Calculated properties

| Crystal | Space group | Case | Theory | Remark | Result |
|---|---|---|---|---|---|
| K2SnPbF6 | Pm | - | DFT (LDA) | doubtful | average electron effective mass 1.04 m_0 |
| SnSiO4 | I-4 | +4.5% biaxial strain in the (001) plane, other dimensions held | DD-r²SCANH | - | calculated band gap Eg 7.9 eV |
| Pb2NH | P-3m1 | - | vdW-DF2 | - | elastic modulus C13 19.24 GPa; elastic modulus C33 65.97 GPa; elastic modulus C44 5.88 GPa; ν (Hill average) 0.396; polycrystalline P-wave velocity 2.494 km s⁻¹; transverse acoustic velocity vT in polycrystalline form 1.036 km s⁻¹ |
| AsGePSn | R3m, #160 | - | hybrid DFT (HSE06) | doubtful: it includes the strain energy of another functional's geometry | formation energy per atom 0.2 eV atom⁻¹ |
| Li2SnGeSe3S | Cm | -0.8% biaxial strain in the (100) plane | PBE0 | - | calculated band gap Eg 2.9 eV |
| Ni2AuGa | P4/mmm | - | HSE12s | without LO-TO splitting | highest optical phonon frequency at Γ 239 cm⁻¹ |
| O2Rb2Sr | P-3m1, #164 | - | DFT (r2SCAN) | - | average electron effective mass 0.34 m_0 |
| CaPb2Br6 | C2/m | - | rVV10 | - | formation energy per atom -1.6 eV atom⁻¹ |
| LaPt2SrZn2 | P-3m1, #164 | - | PET-OMat-S (machine-learned potential) | - | volume per atom 24 Å3/atom |
| Ag3Pt | Pm-3m, #221 | - | DFT (r2SCAN) | - | volume per atom 17 Å3/atom |
| F6HgSr2 | Immm, #71 | - | DFT-PBEsol | - | Debye temperature from elastic constants 266.6 K |
| Mo2P4TaTi | Amm2, #38 | - | DFT (r2SCAN) | - | calculated band gap Eg 0.0 eV |